BaLaAuTeS2 (Cmcm) / r2SCAN+rVV10 / energy above the convex hull 115 meV/atom / atomization energy per atom 4.88 eV atom⁻¹ / crystal density 6.18 g/cm^3 / DFT+SOC formation energy -1.723 eV atom⁻¹
Cs2KAlBi2 (Ibam) / r2SCAN+rVV10 / energy above the convex hull 0.0 meV/atom / atomization energy per atom 2.40 eV atom⁻¹ / crystal density 4.93 g/cm^3 / DFT+SOC formation energy -0.498 eV atom⁻¹
MgCoP (Pnma) / r2SCAN meta-GGA / principal EFG component Vzz at the Mg site -0.73 ×10²¹ V/m² / η of the EFG at Mg 0.33 / magnitude of CQ(Mg) 3.52 MHz / frequency of the uppermost Mg NQR line 1.03 MHz / principal EFG component Vzz at the Co site 5.21 ×10²¹ V/m² / η of the EFG at Co 0.70
CsPaV2O8 (P-3m1) / r2SCAN meta-GGA / electron effective mass 2.20 m₀